Simulation summary

## ZnPS3 [R-3]
HSE06+D3 results
a: 5.942 angstrom
c-axis lattice parameter: 19.69 angstrom
volumetric mass density: 3.187 g cm⁻³
⟨d_NN⟩: 2.124 angstrom
⟨d_NN⟩ for S: 2.017 angstrom
experimental value: ZnPS3 (monoclinic, C2/m): density = 3.207 g/cm³ (calculated from lattice parameters, X-ray)

## CsSiH3 [P21/m]
r²SCAN results
average electron effective mass: 0.71 m0

## ZrYBa2O6 [C2/m, no. 12], ε_biax = +1.2% in the (001) plane
GAM results
density of states within about 0.2 eV of the Fermi energy: 0.995 states/eV per atom
strain-induced change in total energy: 2.287 meV atom⁻¹
average in-plane normal stress (+ tensile, − compressive): 2.183 GPa

## Ti3Al [Pmmn]
LDA results
heat of formation: -0.3 eV/atom
experimental value: Ti3Al (P63/mmc): formation enthalpy = -23.5 kcal/mol (298 K)